Calculated properties

Crystal	Symmetry	System	Functional	Remark	Result	experimental value
HfN	I4/mmm	neutral N vacancy, biaxially strained by +0.75% in the (001) plane, cell of 32 atoms	PBE	-	average DOS within approximately ±0.4 eV of the Fermi level 0.333 states/eV per atom	-
Fe2CuO4	Fd-3m	-	MACE-MPA-0 (machine-learned potential)	-	average volume per atom 11.2 Å3/atom	-
AuCu3-type In3Sc	-	(111)-oriented surface, 12.9 Å thick film	PW91	doubtful: it includes the strain energy of another functional's geometry	surface energy σ 0.52 J/m²	-
CoMnS2	P-3m1	-	PET-OMat-S (machine-learned potential)	-	E_form -0.45 eV atom⁻¹	-
Nb2CN	R-3m	(10-10)-oriented surface, 3.6 Å thick film	PBE	-	average DOS within approximately ±0.2 eV of the Fermi level 0.488 states/eV per atom	-
alpha-Pt2Si	-	(100)-oriented surface, 9.9 Å thick film	revPBE	-	surface energy σ 1.50 J/m²	-
RbFe2As2	I4/mmm	(101) surface, 7.2 Å film	PBEsol	-	average DOS within approximately ±0.2 eV of the Fermi level 0.822 states/eV per atom; degree of spin polarisation around EF -50.94 %; largest single-site spin moment (m_max) 2.174 Bohr magnetons	-
ordered In0.75Ga0.25N	P3m1	Pb-for-Ga substitution, site fraction 1/4	MACE-MPA-0 (machine-learned potential)	-	substitution energy 2.33 eV	-
AuCuSn2	P3m1	-	r2SCAN	-	unit-cell parameter a 4.254 Å; c-axis length 15.86 Å	-
face-centered cubic Pt	-	(001)-oriented surface, 9.9 Å thick film	PET-OMAD-S (machine-learned potential)	-	surface energy σ 2.06 J/m²	Pt (Fm-3m): mean surface energy = 2.28 J/m² (at the melting point)
MoSSe	P6_3mc	freestanding sheet, 3L	PBE+D3(BJ)	-	cleavage energy Ecl 0.64 J/m²	-
ZrTiO4	I41/a	-	rigid-ion Morse (force field)	-	average volume per atom 11.0 Å3/atom	-
Ti2Ni	Fm-3m	-	AM05	doubtful: it includes the strain energy of another functional's geometry	E_form 0.11 eV atom⁻¹	Ti2Ni (Fd-3m): formation enthalpy = -83.68 kJ/mol (298 K)
Re2YSiC	Cmcm	-	r2SCAN	-	unit-cell parameter a 3.945 Å; lattice parameter b 10.86 Å; c-axis length 7.256 Å; mass per unit volume 10.71 g/cm3; avg. NN distance rNN 2.202 Å; average distance from Si to its 6 nearest neighbors 2.482 Å	-
O3-type CrNaS2	-	(11-20)-oriented surface, 8.8 Å thick film	r2SCAN	-	ionization potential 4.54 eV	-
Ga5In2AlAs8	Cm	-	PBE	doubtful: the gap is so narrow that the bands may be crossed or inverted	calculated bandgap 0.02 eV	-